DLPNO-CCSD(T)/CBS//B3LYP-D4 plus ωB97M-V/SMD solvation run on the aqueous cleavage of the Si-N bond of SiF3-NH2 (a cluster model of silicon nitride) by HF2⁻, 3 further explicit waters, etchant at 1 mol/L, associative path (remark: this method missed its lab check) finished: G(reactant complex) − G(separated reactants) at 25 °C = 30.5 kJ/mol, G(first intermediate, adduct) − G(separated reactants) at 25 °C = -19.3 kJ/mol, Gibbs free energy of TS2 (2 H transfers) relative to the separated reactants at 25 °C = -3.4 kJ/mol, relative free energy at 25 °C of the adduct formed as the second intermediate, with the sum of the isolated reactants set to zero = -48.7 kJ/mol, ΔG(isolated reactants → TS3) at 25 °C with the Si-O bond forming in TS3 = -35.8 kJ/mol, Gibbs energy of the third reaction intermediate (adduct) minus the summed Gibbs energies of the individual reactants at 25 °C = -75.9 kJ/mol
ωB97M-V/C-PCM//B3LYP-D4 run on the aqueous cleavage of the Si-O bond of SiF3-OSiF3 (a cluster model of SiO2) by HF, 3 further explicit waters, etchant at 1 mol/L, associative path (remark: this method missed its lab check) finished: G(reactant complex) − G(separated reactants) at 25 °C = 24.5 kJ/mol, relative Gibbs free energy of TS1 (Si-F bond forming and 2 H transfers, 25 °C, separated reactants set to zero) = 29.0 kJ/mol, G(first intermediate, adduct) − G(separated reactants) at 25 °C = 2.8 kJ/mol, Gibbs free energy of TS2 (Si–O bond formation) relative to the separated reactants at 25 °C = 13.5 kJ/mol, relative free energy at 25 °C of the adduct formed as the second intermediate, with the sum of the isolated reactants set to zero = 18.4 kJ/mol, G_rel of the product complex (25 °C, reference: infinitely separated reactants) = 20.0 kJ/mol
LC-ωPBE-D3(BJ)/SMD//B3LYP-D4 run on aqueous H₂O₂ oxidation of the Si-C bond in a Si(OH)₃-CH₃ cluster representing low-k SiCOH, 3 further explicit waters, etchant at 1 mol/L, multistep oxidation (remark: this method missed its lab check) finished: G(reactant complex) − G(separated reactants) at 25 °C = 21.7 kJ/mol, G(adduct intermediate) − G(separated reactants) at 25 °C = 109.0 kJ/mol, Gibbs energy of the second transition state relative to the separated reactants (C-O forms, Si-C breaks and O-O breaks, 25 °C) = 199.8 kJ/mol, G_rel of the product complex (25 °C, reference: infinitely separated reactants) = -313.7 kJ/mol
ωB97M-V/C-PCM//B3LYP-D4 run on aqueous cleavage of the Si-Si bond of SiH2(OH)-SiH2CH3 (a cluster model of carbon-doped silicon) by HF2⁻, 3 further explicit waters, etchant at 1 mol/L, associative path (remark: this method missed its lab check) finished: G(reactant complex) − G(separated reactants) at 25 °C = 23.4 kJ/mol, free energy of the Si–F bond-forming transition state TS1 relative to the isolated reactants at 25 °C = 63.8 kJ/mol, G(adduct intermediate) − G(separated reactants) at 25 °C = 36.2 kJ/mol, G_rel of TS2 (Si–Si scission + 2 H transfers, 25 °C, zero at isolated reactants) = 89.1 kJ/mol, G_rel of the product complex (25 °C, reference: infinitely separated reactants) = -112.9 kJ/mol
ωB97M-V/SMD//B3LYP-D4 run on aqueous cleavage of the Hf-O bond of Hf(OH)3-OAl(OH)2(H2O) (a cluster model of doped or mixed HfO2) by OH⁻, 3 further explicit waters, etchant at 1 mol/L, hydrolysis (remark: this method missed its lab check; includes the metal's uptake of water; the metal may hold too few waters; forms with a further bridge, which can be much lower, were left out) finished: G(reactant complex) − G(separated reactants) at 25 °C = -111.8 kJ/mol, ΔGTS relative to the free reactants for Hf–O bond scission at 25 °C = -65.3 kJ/mol, G_rel of the product complex (25 °C, reference: infinitely separated reactants) = -104.2 kJ/mol
ωB97M-V/SMD//B3LYP-D4 run on Ti-N scission by H₃PO₄ at an oxidized Ti nitride surface (aqueous, cluster model Ti(OH)₃-NH₂), 3 further explicit waters, etchant at 1 mol/L, a path on which the metal first binds the new group (remark: this method missed its lab check; includes the metal's uptake of water; the metal may hold too few waters) finished: G(reactant complex) − G(separated reactants) at 25 °C = -20.3 kJ/mol, free energy of the Ti–O bond-forming transition state TS1 relative to the isolated reactants at 25 °C = -13.5 kJ/mol, ΔG(INT1) at 25 °C relative to separated reactants (scissile bond intact, incoming non-water ligand coordinated to the metal) = -51.3 kJ/mol, Gibbs free energy of TS2 (Ti–O bond formation) relative to the separated reactants at 25 °C = -20.2 kJ/mol, G_rel of intermediate 2 after coordination of a new non-water ligand to the metal and before bond cleavage (25 °C, reference: separated reactants) = -51.8 kJ/mol, Gibbs free energy change from the isolated reactants to the third transition state (coupled Ti-N cleavage and H transfer) at 25 °C = -13.0 kJ/mol
PBE0-D3(BJ)/SMD//B3LYP-D4 run on aqueous cleavage of the Si-As bond of SiH2(OH)-AsH2 (a cluster model of arsenic-doped silicon) by HF, 3 further explicit waters, etchant at 1 mol/L, associative path (remark: this method missed its lab check) finished: G(reactant complex) − G(separated reactants) at 25 °C = 18.5 kJ/mol, relative Gibbs free energy of TS1 (Si-F bond forming and 2 H transfers, 25 °C, separated reactants set to zero) = 55.1 kJ/mol, G(adduct intermediate) − G(separated reactants) at 25 °C = 46.1 kJ/mol, free energy of the second transition state (Si–As bond breaking and 2 hydrogen transfers) with respect to the isolated reactants at 25 °C = 50.4 kJ/mol, G_rel of the product complex (25 °C, reference: infinitely separated reactants) = -53.0 kJ/mol
r²SCAN-D4/SMD//B3LYP-D4 run on the aqueous cleavage of the Si-N bond of Si(OH)2-NH in the ring Si(OH)2NH(SiH2NH) (a cluster model of silicon nitride) by water (helped by H3PO4), 3 further explicit waters, etchant at 1 mol/L, associative path (remark: this method missed its lab check) finished: G(reactant complex) − G(separated reactants) at 25 °C = -4.9 kJ/mol, free energy of the Si–O bond-forming transition state TS1 relative to the isolated reactants at 25 °C = 10.1 kJ/mol, G(first intermediate, adduct) − G(separated reactants) at 25 °C = -35.7 kJ/mol, relative free energy at 25 °C of the adduct formed as the second intermediate, with the sum of the isolated reactants set to zero = -28.9 kJ/mol, free energy of the second transition state (Si–N bond breaking and 2 hydrogen transfers) with respect to the isolated reactants at 25 °C = -32.8 kJ/mol, G_rel of the product complex (25 °C, reference: infinitely separated reactants) = -113.1 kJ/mol